Computed values

Crystal	Space group	System	Method	Remark	Result
N_O defect in a-In-Ga-O (In/Ga = 1/2)	-	original local environment of the O site: 2 Ga at 1.85 and 2.21 Å, 2 In at 2.12 and 2.19 Å	r²SCAN	a learned potential made the glass; not checked against measurements, and a related check on crystals missed; one site in one model	(+/−) charge transition level above the VBM 0.62 eV
the gas-phase dissociative ionization e⁻ + Zn(OEt)2 → Zn(OEt)⁺ + OEt + 2 e⁻	-	-	r2SCAN-D4//ωB97X-D3(BJ)	not checked against measurements; a structure keeps a stray imaginary mode	thermochemical threshold E<sub>th</sub>(0 K) 11.58 eV
β-NbPd<sub>3</sub>	-	geometry optimized at the r²SCAN level, axis convention c < a < b	HSE06 + Boltzmann transport with a constant relaxation time	the same calculation in r2SCAN missed its lab check on Hall coefficients for a constant mean free path; a component's sign depends on the scattering that is assumed; so anisotropic that a polycrystal's value can lie far from the mean	295 K ordinary Hall coeff. (low field, B along a, − for electrons, + for holes) 8.04 ×10⁻¹⁰ m³/C; ordinary Hall coefficient R<sub>0</sub> at 295 K in a weak field parallel to b (negative for electron-like carriers) 2.41 ×10⁻¹⁰ m³/C; weak-field ordinary Hall constant at 295 K for a c-axis field (positive if hole-like) 6.11 ×10⁻¹⁰ m³/C; ordinary R<sub>H</sub> at 295 K (low-field limit, directional average, negative if electron-like) 5.52 ×10⁻¹⁰ m³/C
amorphous mixed oxide of indium, gallium and zinc in the atomic proportions 2:1:1	-	Zn atom (bonded to 4 O; 3.91 Å from the defect) at an O vacancy holding two H (charge +2; as one H on metal and a hydroxyl; the missing O was bonded to 2 In and 2 Zn; nearest metals Zn at 1.9 Å, In at 2.2 Å, In at 2.2 Å, Zn at 2.6 Å and Zn at 3.5 Å)	LAK on r2SCAN geometries	such values missed their lab check; a learned potential made the glass; the sign means little, as η is near 1	⁶⁷Zn C_Q -17.0 MHz
InP	F-43m	in compression along [111], other stresses relaxed	r²SCAN	-	elastic strain energy per atom under a compressive strain of 0.8% 0.6 meV atom⁻¹; elastic strain energy per atom under a compressive strain of 2% 3.6 meV atom⁻¹; elastic strain energy per atom under a compressive strain of 4% 14.5 meV atom⁻¹; elastic strain energy per atom under a compressive strain of 6% 32.8 meV atom⁻¹; elastic strain energy per atom under a compressive strain of 8% 58.4 meV atom⁻¹; elastic strain energy per atom under a compressive strain of 10% 91.1 meV atom⁻¹
single Cu adatom on Ta(110) with Al in a quarter of its top layer	-	-	r2SCAN+rVV10	not checked against measurements; the added element's arrangement is assumed	surface migration energy by the hopping mechanism, easiest direction 0.533 eV
isolated system of one neutral carbon atom and one neutral iron atom	-	pair energy minus the sum of the isolated-atom energies, lowest state found	scalar-relativistic r2SCAN	not checked against measurements	pair potential V(r) at r = 0.8 Å 49.33 eV; pair potential V(r) at r = 0.9 Å 25.45 eV; pair potential V(r) at r = 1 Å 12.12 eV; pair potential V(r) at r = 1.1 Å 4.455 eV; pair potential V(r) at r = 1.2 Å -0.014 eV; pair potential V(r) at r = 1.3 Å -2.510 eV
ZnO	-	substitutional nitrogen impurity at the oxygen site (NO), charge -1, atom: O with 4 Zn at 1.95 to 2.02 Å, 3.2 Å from the defect	r2SCAN ΔSCF	such values missed their lab check	O 1s core-electron binding energy shift (ΔCEBE) relative to the pristine lattice -0.54 eV; initial-state O 1s binding-energy shift with respect to the pristine crystal -0.52 eV; final-state relaxation contribution to the O 1s BE shift from the perfect-lattice value -0.02 eV
amorphous HfO2 with 6.7 OH per nm²	-	tetrakis(dimethylamido)hafnium adsorbed on a full inhibitor layer of benzenethiol (bound by PhSH + OH* → C6H5S* + H2O; 4.2 per nm²), less one molecule per cell,, 1.19 nm² cell	HSE06-D3(BJ)//r2SCAN+rVV10	not checked against measurements; one patch of a glass that a learned potential made	adsorption energy of the intact molecule, negative when bound -0.97 eV
clean (001) surface of C54-type TiSi<sub>2</sub>	-	aniline adsorbed, slab cell with a surface area of 1.57 nm²	optB88-vdW//r2SCAN+rVV10	not checked against measurements; includes a rearrangement of the surface; the slab has a lower form	adsorption energy of the intact molecule, negative when bound -1.71 eV
bare Co(0001)	-	surface Co atom (bonded to H and 9 Co; level with the adsorbate-free surface's top heavy atom; one of 3 alike) beside the adsorbed product of the step aniline → NHPh* + H* (aniline dissociates at a bond to H), coverage 1.19 per nm²	PBEsol ΔSCF on r2SCAN+rVV10 geometries	its lab check passed, but had no case like this; its calibration, in a metal, may not carry over; the product may have lower forms; about the mean of a spin-split line	Fermi-referenced Co 2p3/2 XPS binding energy calibrated to a single measured peak 778.21 eV
gas-phase reaction TeMe(SiMe3) → TeMe + SiMe3	-	-	ωB97M-V//PBE0-D3(BJ)	spin-orbit coupling is treated only roughly	BDE at 298 K 276.4 kJ/mol; G(products) − G(reactants) at 298 K and 1 bar 229 kJ/mol; G(products) − G(reactants) at 500 K and 1 bar 196 kJ/mol; G(products) − G(reactants) at 700 K and 1 bar 163 kJ/mol
ScSi	#63	Si randomly substituted for Sc, 6.2 defects per 100 lattice sites, i.e. 12% of the Sc sublattice	r2SCAN on PBEsol geometries	many defects may have changed form on relaxing	approximate percentage of the projected density of states at E<sub>F</sub> on Sc atoms 82 %; approximate percentage of the projected density of states at E<sub>F</sub> on Si atoms 18 %
amorphous mixed oxide of indium, gallium and zinc in the atomic proportions 4:1:1	-	O atom (bonded to 3 In at 2.05 to 2.16 Å), quenched structure 2, no defects	r2SCAN with semicore states	such values missed their lab check; a learned potential made the glass; the sign means little, as η is near 1	¹⁷O quadrupolar coupling constant C_Q -4.26 MHz
amorphous mixed oxide of indium, gallium and zinc in the atomic proportions 2:1:2	-	In atom (bonded to 6 O; 3.59 Å from the defect) at an O vacancy holding two H (charge +2; as one H on metal and a hydroxyl; the missing O was bonded to 1 In, 1 Ga and 2 Zn; nearest metals Zn at 1.8 Å, Zn at 2.0 Å, Ga at 2.2 Å, In at 2.9 Å and Zn at 3.3 Å)	LAK on r2SCAN geometries	such values missed their lab check, which had only other elements; a learned potential made the glass; the sign means little, as η is near 1	C_Q (e²qQ/h) of ¹¹⁵In 134 MHz
*RuF5 + *Al → *RuF4 + *AlF on Ru(0001)	-	-	RPBE//rev-vdW-DF2	further bonds break past the saddle	activation barrier from reactants adsorbed at infinite separation 0.15 eV